* Ge(110) terminated with one H per outermost Ge atom, etch step (*Ge)(*GeH)GeI2 + I2(g) → (*Ge)GeI3 + *GeHI (I2 breaking the Ge-Ge chain bond; once the site has reacted with 1 HI), lateral cell area of 1.36 nm²: r2SCAN+rVV10 (remark: other bonds change too) zero-point correction to the reaction energy (from the separated reactants to the product) -0.05 eV
* chlorinated α-Al₂O₃(0001) (5.1 nm⁻² terminal Cl, 5.1 nm⁻² μ-OH), reaction O-H* + Ta(NMe2)5 → O-Ta(NMe2)4* + HNMe2 (first ligand exchange), 1.37 nm² slab cell: r2SCAN+rVV10 (remark: other bonds change too) zero-point correction to the reaction energy (from the separated reactants to the separated products) 0.03 eV
* (110)-oriented GaSb with a clean surface, etch step (*Sb)2(*SbH)GaCl → the surface without it + GaCl(g) (GaCl leaving; once the site has reacted with 1 HCl), lateral cell area of 1.58 nm²: r2SCAN+rVV10 zero-point correction to the reaction energy (to the separated products) -0.05 eV
* amorphous TeO2, reaction Te-O + HF → Te-F + H-O of one molecule with one Te-O bond, at one 2.13 Å bond picked as typical, with the attacked Te bonded to 4 O, and the leaving O to 2 Te at an angle of 132° to the bond: r2SCAN+rVV10 (remark: a learned potential made the glass; other bonds change too; the molecule splits at another bond first; the attacked bond doesn't fully break) zero-point correction to the reaction energy (from the free gas and the empty glass) 0.09 eV
* OSG (SiCOH) with one methyl group per three Si atoms (modeled as Si₃₀C₁₀O₅₅H₃₀), reaction Si-O + HBr → Si-Br + H-O of one molecule with one Si-O bond, single reaction site picked for a low TS: breaking bond 1.62 Å, first shell of attacked Si 4 O, first shell of leaving O 2 Si, angle at leaving atom 122°: r2SCAN+rVV10 (remark: the glass is a bond-switching model; the attacked bond doesn't fully break) zero-point correction to the reaction energy (from the free gas and the empty glass) 0.13 eV
* β-Si3N4(0001) with 6.0 NH2 and 6.0 NH per nm², etch step (*N)2TiF2 + HCl(g) → (*N)TiClF2 + *NH (HCl breaking the Ti-N back bond; once the site has reacted with 1 HF; Ti in place of the reacting Si atom; the site also has a dative bond to *NH2), 1.50 nm² cell: r2SCAN+rVV10 zero-point correction to the reaction energy (from the separated reactants to the product) 0.15 eV
* Al₂SiO₅ in the amorphous state, reaction Si-O + H2 → Si-H + H-O of one molecule with one Si-O bond, at one 1.57 Å bond chosen for a low-energy saddle point, where the Si under attack has 4 O neighbours and the leaving O has 1 Si and 1 Al, its other bond lying at 147° to this one: r2SCAN+rVV10 (remark: a learned potential made the glass; the attacked bond doesn't fully break) zero-point correction to the reaction energy (from the free gas and the empty glass) 0.25 eV
* La₂Hf₂O₇ in the amorphous state, reaction La-O + HF → La-F + H-O of one molecule with one La-O bond, at one 2.43 Å bond chosen for a low-lying TS, where the attacked La has 5 O neighbors and the leaving O has 1 Hf and 2 La, at 118° and 129° to the bond: r2SCAN+rVV10 (remark: a learned potential made the glass; other bonds change too; the molecule falls apart with no barrier; the attacked bond doesn't fully break) zero-point correction to the reaction energy (from the free gas and the empty glass) 0.07 eV
* Si(110) with a single hydrogen atom chemisorbed on each first-layer silicon atom, etch step (*Si)Si(OH)3 + HF(g) → *SiH + SiF(OH)3(g) (HF breaking the last Si-Si back bond; once the site has reacted with 2 H2O), periodic slab with a lateral area of 1.25 nm²: r2SCAN+rVV10 (remark: may include the relief of strain in an etched pit) zero-point correction to the reaction energy (from the separated reactants to the separated products) 0.00 eV
* Zn₂SiO₄ in the amorphous state, reaction Si-O + H2 → Si-H + H-O of one molecule with one Si-O bond, for one 1.62 Å Si–O bond chosen for a low-energy transition state, attacked Si bonded to 4 O, leaving O bonded to 1 Si and 2 Zn at 120° and 141° to that bond: r2SCAN+rVV10 (remark: a learned potential made the glass; other bonds change too; reducing the cations instead may be far more favourable; the attacked bond doesn't fully break) zero-point correction to the reaction energy (from the free gas and the empty glass) 0.24 eV
* otherwise clean Si₀.₅Ge₀.₅(001)-(2×1) strained to the Si lattice constant (−2.0%), reaction Ge2H5* → GeH2* + GeH3* (decomposition of an adsorbed fragment; the group's GeH3 moves to a surface Si atom that is three or more bonds from its site, and its Ge atom bonds to a surface Ge atom that is two bonds from its site) at the two atoms of one dimer (Si-Ge2H5 and Si-H), 2.36 nm² slab cell: r2SCAN+rVV10 (remark: a bare dimer is flat rather than buckled in some state; a state with two lone dangling bonds may have a lower, spin-polarized form; its electronic state is in doubt; one random arrangement of the alloy; other bonds change too; the surface rearranged as it relaxed) zero-point correction to the reaction energy -0.02 eV
* (101̄0) face of AlN with no preadsorbed species, etch step *AlCl + HCl(g) → *AlCl-Cl + H (on 1 N), where Cl is shared with Al (HCl splitting its H-Cl bond; once the site has reacted with 1 HCl), periodic slab with a lateral area of 0.93 nm²: r2SCAN+rVV10 (remark: other bonds change too; the product isn't quite the equation's) zero-point correction to the reaction energy (from the separated reactants to the product) 0.14 eV
* (011̄2) face of α-AlF₃ after addition of one AlF₃ formula unit, ligand transfer F* + Zn(acac)2 → acac* + ZnF(acac), which hands acac to the added Al atom (originally bonded to 5 F), lateral cell area of 1.92 nm²: r2SCAN+rVV10 (remark: the product has a lower form) zero-point correction to the reaction energy (from the separated reactants to the separated products) 0.00 eV
* hydroxylated m-HfO₂(1̄11) (2.3 terminal OH nm⁻², 2.3 bridging OH nm⁻²), reaction O-H* + O-SiH3* → (O)2SiH2* + H2 (later ligand exchange; following O-H* + SiH3(NiPr2) → O-SiH3* + HNiPr2; the grafted Si is bonded to two O of the surface), periodic cell with a 1.31 nm² cross section: r2SCAN+rVV10 zero-point correction to the reaction energy (to the separated products) -0.23 eV
* otherwise H-passivated 3C-SiC(001)-2×1, reaction Cl* + H* → HCl(g) (recombinative desorption) at the two atoms of one dimer (Si-Cl and Si-H), 1.52 nm² slab cell: r2SCAN+rVV10 zero-point correction to the reaction energy (to the separated products) -0.12 eV
* amorphous InGaZnO4, reaction Ga-O + HBr → Ga-Br + H-O of one molecule with one Ga-O bond, at one 2 Å bond picked for a low transition state, with the attacked Ga bonded to 5 O, and the leaving O to 2 Ga and 2 In at angles of 93°, 100° and 121° to the bond: r2SCAN+rVV10 (remark: a learned potential made the glass; other bonds change too; the molecule falls apart with no barrier; the attacked bond doesn't fully break; includes a lasting rearrangement of the glass) zero-point correction to the reaction energy (from the free gas and the empty glass) 0.17 eV